Formula & Case & Functional & Remark & Initial-state O 1s core-level shift (CLS) from the mean O binding energy in the defect-free film [eV] & Initial-state O 1s core-level binding energy shift relative to the same atom in the defect-free structure [eV] \\
\hline
gallium zinc oxide (amorphous, 2 Ga per 1 Zn) & O atom (bonded to 3 Ga; 3.51 Å from the defect) at an O vacancy holding one H (charge -1; as H on metal; the missing O was bonded to 2 Ga and 2 Zn; nearest metals Ga at 1.8 Å, Zn at 2.1 Å, Zn at 2.1 Å, Ga at 2.4 Å and Ga at 3.3 Å) & r2SCAN & not checked against measurements; a learned potential made the glass; metals trap two of the electrons; includes a lasting rearrangement of the glass; without the cell's charged background, about 0.2 eV higher per unit of positive charge; with the core hole its sign may differ & 0.33 & -0.08 \\
gallium zinc oxide (amorphous, 1 Ga per 2 Zn) & O atom (bonded to 2 Ga; to 2 Ga and 1 Zn without the defect; 1.49 Å from the defect) at interstitial H (charge +1; as a hydroxyl; nearest metals Ga at 2.3 Å, Zn at 2.4 Å, Ga at 2.4 Å, Ga at 2.6 Å and Zn at 2.7 Å) & r2SCAN & not checked against measurements; a learned potential made the glass; without the cell's charged background, about 0.2 eV higher per unit of positive charge; with the core hole its sign may differ & -0.33 & 0.00 \\
indium zinc oxide (amorphous, 1 In per 1 Zn) & O atom (bonded to 4 In; 3.13 Å from the defect) at an O vacancy (charge 0; the missing O was bonded to 3 In; nearest metals In at 2.0 Å, In at 2.3 Å, In at 2.6 Å, Zn at 3.2 Å and Zn at 3.3 Å) & r2SCAN & not checked against measurements; a learned potential made the glass; it may ionize in a larger cell; with the core hole its sign may differ & -0.06 & 0.09 \\
amorphous In-Ga-Zn-O (In:Ga:Zn = 1:4:1) & O atom (bonded to 3 Ga and 1 Zn; 3.91 Å from the defect) at an O vacancy (charge +2; the missing O was bonded to 1 In and 3 Ga; nearest metals Ga at 2.1 Å, Ga at 2.2 Å, Ga at 2.3 Å, In at 2.5 Å and Ga at 3.1 Å) & r2SCAN & not checked against measurements; a learned potential made the glass; includes a lasting rearrangement of the glass; without the cell's charged background, about 0.2 eV higher per unit of positive charge; with the core hole its sign may differ & 0.84 & 0.44 \\
gallium zinc oxide (amorphous, 1 Ga per 1 Zn) & O atom (bonded to 3 Ga and 1 Zn; to 2 Ga and 1 Zn without the defect; 2.88 Å from the defect) at interstitial H (charge -1; as a hydroxyl; nearest metals Zn at 2.4 Å, Zn at 2.5 Å, Ga at 2.6 Å, Zn at 2.7 Å and Ga at 2.9 Å) & r2SCAN & not checked against measurements; a learned potential made the glass; metals trap two of the electrons; without the cell's charged background, about 0.2 eV higher per unit of positive charge; with the core hole its sign may differ & 0.27 & 0.06 \\
amorphous In-Ga-Zn-O (In:Ga:Zn = 10:1:1) & O atom (bonded to 3 In and 1 Zn; to 3 In without the defect; 2.49 Å from the defect) at an O vacancy with one H 2.7 Å away (charge -1; as H on metal; the missing O was bonded to 3 In; the metals nearest to the vacant site are Ga at 1.6 Å, In at 2.1 Å, In at 2.1 Å, In at 2.2 Å and In at 3.9 Å) & r2SCAN & not checked against measurements; a learned potential made the glass; it may ionize in a larger cell; metals trap two of the electrons, and in HSE06 such forms are almost never as stable as charge +1; without the cell's charged background, about 0.2 eV higher per unit of positive charge; with the core hole its sign may differ & 0.22 & 0.20 \\
indium zinc oxide (amorphous, 1 In per 5 Zn) & O atom (bonded to 4 Zn; 2.69 Å from the defect) at two interstitial H from a split H2 (charge 0; as one H on metal and a hydroxyl; the metals nearest to either H are Zn at 1.7 Å, Zn at 1.7 Å, Zn at 2.3 Å, Zn at 2.4 Å and Zn at 2.6 Å) & r2SCAN & not checked against measurements; a learned potential made the glass; with the core hole its sign may differ & -0.35 & -0.65 \\
amorphous In-Ga-Zn-O (In:Ga:Zn = 3:1:1) & O atom (bonded to 3 In; 3.98 Å from the defect) at an O vacancy (charge 0; the missing O was bonded to 2 In and 2 Zn; nearest metals Zn at 1.5 Å, In at 1.9 Å, In at 2.3 Å, Zn at 2.3 Å and Zn at 3.5 Å) & r2SCAN & not checked against measurements; a learned potential made the glass; it may ionize in a larger cell; with the core hole its sign may differ & -0.14 & 0.05 \\
indium gallium oxide (amorphous, 1 In per 5 Ga) & O atom (bonded to 1 In and 2 Ga; 3.74 Å from the defect) at an O vacancy holding two H (charge 0; as two H on metals; the missing O was bonded to 3 Ga; nearest metals Ga at 1.9 Å, Ga at 2.0 Å, Ga at 2.1 Å, Ga at 3.7 Å and Ga at 3.9 Å) & r2SCAN & not checked against measurements; a learned potential made the glass; with the core hole its sign may differ & -0.36 & 0.11 \\
amorphous In-Ga-Zn-O (In:Ga:Zn = 2:1:3) & O atom (bonded to 2 In, 1 Ga and 1 Zn; 2.86 Å from the defect) at interstitial H (charge +1; as a hydroxyl; nearest metals Zn at 2.4 Å, Ga at 2.4 Å, In at 2.4 Å, Zn at 2.6 Å and In at 2.7 Å) & r2SCAN & not checked against measurements; a learned potential made the glass; includes a lasting rearrangement of the glass; without the cell's charged background, about 0.2 eV higher per unit of positive charge; with the core hole its sign may differ & -0.05 & -0.01 \\
amorphous In-Ga-Zn-O (In:Ga:Zn = 2:1:2) & O atom (bonded to 1 In and 3 Zn; 3.81 Å from the defect) at two interstitial H from a split H2 (charge 0; as one H on metal and a hydroxyl; the metals nearest to either H are In at 1.9 Å, Zn at 2.4 Å, Zn at 2.4 Å, Zn at 2.5 Å and Zn at 2.5 Å) & r2SCAN & not checked against measurements; a learned potential made the glass; with the core hole its sign may differ & 0.04 & 0.04 \\
gallium zinc oxide (amorphous, 1 Ga per 5 Zn) & O atom (bonded to 2 Ga and 1 Zn; 2.77 Å from the defect) at interstitial H (charge +1; as a hydroxyl; nearest metals Zn at 2.6 Å, Zn at 2.6 Å, Zn at 2.7 Å, Zn at 3.1 Å and Ga at 3.4 Å) & r2SCAN & not checked against measurements; a learned potential made the glass; includes a lasting rearrangement of the glass; without the cell's charged background, about 0.2 eV higher per unit of positive charge; with the core hole its sign may differ & 0.34 & 0.32 \\
a-In2O3 & O atom (bonded to 4 In; 3.54 Å from the defect) at an O vacancy with one H 2.8 Å away (charge -1; as H on metal; the missing O was bonded to 4 In; the metals nearest to the vacant site are In at 1.8 Å, In at 2.1 Å, In at 2.1 Å, In at 2.6 Å and In at 3.7 Å) & r2SCAN & not checked against measurements; a learned potential made the glass; it may ionize in a larger cell; metals trap two of the electrons, and in HSE06 such forms are almost never as stable as charge +1; without the cell's charged background, about 0.2 eV higher per unit of positive charge; with the core hole its sign may differ & 0.18 & 0.06 \\
amorphous Ga-Zn oxide (Ga:Zn = 5:1) & O atom (bonded to 3 Ga; 2.19 Å from the defect) at an O vacancy (charge +2; the missing O was bonded to 3 Ga; nearest metals Ga at 2.0 Å, Ga at 2.2 Å, Ga at 2.2 Å, Ga at 3.1 Å and Ga at 3.6 Å) & r2SCAN & not checked against measurements; a learned potential made the glass; without the cell's charged background, about 0.2 eV higher per unit of positive charge; with the core hole its sign may differ & 1.19 & 1.25 \\
amorphous In-Zn oxide (In:Zn = 1:3) & O atom (bonded to 3 In; to 3 In and 1 Zn without the defect; 3.95 Å from the defect) at interstitial H (charge -1; as a hydroxyl; nearest metals Zn at 2.5 Å, Zn at 2.6 Å, Zn at 2.7 Å, Zn at 2.7 Å and Zn at 2.8 Å) & r2SCAN & not checked against measurements; a learned potential made the glass; it may ionize in a larger cell; metals trap two of the electrons, and in HSE06 such forms are almost never as stable as charge +1; includes a lasting rearrangement of the glass; without the cell's charged background, about 0.2 eV higher per unit of positive charge; with the core hole its sign may differ & -0.83 & -0.36 \\
indium zinc oxide (amorphous, 1 In per 2 Zn) & O atom (bonded to 2 In and 2 Zn; 2.54 Å from the defect) at an O vacancy (charge 0; the missing O was bonded to 2 In and 2 Zn; nearest metals Zn at 2.1 Å, Zn at 2.2 Å, In at 2.3 Å, In at 2.6 Å and Zn at 3.3 Å) & r2SCAN & not checked against measurements; a learned potential made the glass; with the core hole its sign may differ & 0.03 & 0.14 \\